First-principles data

PtZnSi (space group Pnma)
functional: DFT-r2SCAN
plasma frequency: 4.38 eV
rms Fermi velocity: 6.23 ×10⁵ m/s
resistivity times mean free path: 17.4 ×10⁻¹⁶ Ω m²
lowest plasma frequency: 3.72 eV
highest plasma frequency: 5.43 eV
resistivity times mean free path along best axis: 12.4 ×10⁻¹⁶ Ω m²

AuSc4Se2S (space group P2/m)
functional: DFT-r2SCAN
plasma frequency: 2.97 eV
rms Fermi velocity: 3.40 ×10⁵ m/s
resistivity times mean free path: 20.9 ×10⁻¹⁶ Ω m²
lowest plasma frequency: 2.53 eV
highest plasma frequency: 3.24 eV
resistivity times mean free path along best axis: 17.8 ×10⁻¹⁶ Ω m²

La21Fe8C12Sb7 (space group Fm-3m)
functional: DFT-r2SCAN
plasma frequency: 0.70 eV
rms Fermi velocity: 1.04 ×10⁵ m/s
resistivity times mean free path: 117 ×10⁻¹⁶ Ω m²

Pd6GaSe2 (space group I4mm)
functional: DFT-r2SCAN
plasma frequency: 2.80 eV
rms Fermi velocity: 3.45 ×10⁵ m/s
resistivity times mean free path: 22.8 ×10⁻¹⁶ Ω m²
lowest plasma frequency: 1.87 eV
highest plasma frequency: 3.16 eV
resistivity times mean free path along best axis: 17.7 ×10⁻¹⁶ Ω m²

Mn2Ni9In (space group P4/mmm)
functional: DFT-r2SCAN
plasma frequency: 4.98 eV
rms Fermi velocity: 4.58 ×10⁵ m/s
resistivity times mean free path: 10.7 ×10⁻¹⁶ Ω m²
lowest plasma frequency: 4.69 eV
highest plasma frequency: 5.11 eV
resistivity times mean free path along best axis: 9.61 ×10⁻¹⁶ Ω m²

Hf2RuPt (space group Cmcm)
functional: DFT-r2SCAN
plasma frequency: 3.27 eV
rms Fermi velocity: 5.18 ×10⁵ m/s
resistivity times mean free path: 25.3 ×10⁻¹⁶ Ω m²
lowest plasma frequency: 1.74 eV
highest plasma frequency: 4.24 eV
resistivity times mean free path along best axis: 15.8 ×10⁻¹⁶ Ω m²

Nb8C2N (space group C2/m)
functional: DFT-r2SCAN
plasma frequency: 3.47 eV
rms Fermi velocity: 3.70 ×10⁵ m/s
resistivity times mean free path: 15.9 ×10⁻¹⁶ Ω m²
lowest plasma frequency: 3.34 eV
highest plasma frequency: 3.64 eV
resistivity times mean free path along best axis: 14.6 ×10⁻¹⁶ Ω m²

BaScPd2 (space group P4/mmm)
functional: DFT-r2SCAN
plasma frequency: 4.29 eV
rms Fermi velocity: 5.89 ×10⁵ m/s
resistivity times mean free path: 16.9 ×10⁻¹⁶ Ω m²
lowest plasma frequency: 3.45 eV
highest plasma frequency: 4.66 eV
resistivity times mean free path along best axis: 14.5 ×10⁻¹⁶ Ω m²